First-principles data

compound, symmetry, system, theory, remark, result
hexagonal YMg6Ca2(11-20) surface, #191, 13.6 Å film, r2SCAN meta-GGA, -, mean distance to the nearest neighbour 3.165 Å; distance between the film's outermost nuclei 12.15 Å; shortest distance between two atoms 2.994 Å
orthorhombic Ga6PAs4Sb, #25, "tellurium incorporated on the arsenic sublattice (TeAs) (site 3 of 4), 1 in 8", MS0, doubtful, substitution energy 1.07 eV
orthorhombic Pt5FeV2, #65, -, SCAN+rVV10, doubtful, net moment 0.13 μB/atom
Fe5Si3, P63/mcm, "W substituting for Fe (15-fold site), 1 in 20", optPBE-vdW, -, density of states within about 0.4 eV of the Fermi level 0.880 states/eV per atom; spin polarisation near the Fermi level -26.37 %; net spin moment of the cell 25.23 μB; largest spin moment on one atom 1.774 μB
BaFeSi3, I4mm, "(100) surface, 6.4 Å film", PBEsol+SOC, -, "density of states within about 0.2 eV of the Fermi level 0.774 states/eV per atom; largest spin moment on one atom 1.689 μB; largest orbital moment on one atom, in size 0.094 μB"
Ti6SiC2F6, P-31m, -, rev-vdW-DF2, doubtful: the cell and its end members may not have kept one structure, energy of mixing from Ti2CF2 and Ti2SiF2 in the P-3m1 structure 129.8 meV/atom
marcasite-type osmium ditelluride(100) surface, -, 5.3 Å film, MS-PBEl, -, work function 4.60 eV
monoclinic ordered SrNiSn0.5Si1.5, #8, -, AM05, doubtful: it includes the strain energy of another functional's geometry, energy of formation -0.53 eV/atom